DFT results

* cubic Ca$_{3}$Rh$_{4}$Ga$_{4}$ in I$\bar{4}$3m, No. 217, compare: mixture: PBEsol against the same mixture relaxed again formation energy with respect to competing phases (PBEsol) 32 meV atom⁻¹